DFT results

r²SCAN+rVV10 run on CuCF6 (space group P2_1, #4) finished: theoretical density = 3.00 g/cc, energy above the convex hull of competing phases = 49 meV/atom, cohesive energy Ec = 4.06 eV/atom
r²SCAN+rVV10 run on Te2Se4 (space group C2/m) finished: theoretical density = 5.19 g/cc, energy above the convex hull of competing phases = 42 meV/atom, cohesive energy Ec = 2.61 eV/atom
r²SCAN+rVV10 run on Li2CoTa3S7 (space group Pm) finished: theoretical density = 6.36 g/cc, energy above the convex hull of competing phases = 39 meV/atom, cohesive energy Ec = 5.47 eV/atom, electronic DOS g(EF) = 0.25 per eV per atom
r²SCAN+U run on Li4Ni3Pd3Nb2O16 (space group Cm, #8) finished: theoretical density = 5.43 g/cc, energy above the convex hull of competing phases = 42 meV/atom